Computed values

Task: estimate the r2SCAN+rVV10 with HSE06 band edges result for Pnma AlO2H(100) on F-43m InP(100), fit 2.
Answer: valence band discontinuity ΔE_v (positive if higher in the film) -3.42 eV and conduction band discontinuity ΔE_c (positive if higher in the film) 3.05 eV

Q: What does r2SCAN+rVV10 give for a TaO2(101)/Si(111) stack (remark: this method failed a lab check: work of separation)?
A: The interfacial work of separation is 2.16 J m⁻².

Q: What does r2SCAN+rVV10 with HSE06 band edges give for a Xe(110)/CuGaS2(110) junction?
A: The valence band discontinuity ΔE_v (positive if higher in the film) is -2.01 eV and the conduction band discontinuity ΔE_c (positive if higher in the film) is 2.77 eV.

Task: estimate the r2SCAN+rVV10 result for a Hf2N2S(0001)/ZnO(10-10) stack.
Answer: interfacial work of separation 1.76 J m⁻², shortest film–substrate distance 2.05 Å and interfacial dipole shift 0.500 eV

Task: estimate the r2SCAN+rVV10 with HSE06 band edges result for P21 Te2O5(100) on Pnma PbCl2(001).
Answer: valence band discontinuity ΔE_v (positive if higher in the film) -2.25 eV and conduction band discontinuity ΔE_c (positive if higher in the film) -3.17 eV

Q: What does dielectric-dependent PBE0 give for amorphous Al2Be2O5 on GaN (remark: a learned potential made the glass)?
A: The calculated E_g (insulator) is 7.67 eV.

Task: estimate the r2SCAN+rVV10 result for P6/mmm YSi2(11-20) on P63/mmc BaAgSb(10-10) (remark: this method failed a lab check: work of separation).
Answer: interfacial work of separation 0.815 J m⁻²

Q: What does r2SCAN+rVV10 give for a TiN(100)/Cu2HgSiS4(010) stack?
A: The shortest film–substrate distance is 2.64 Å and the interfacial dipole shift is -1.98 eV.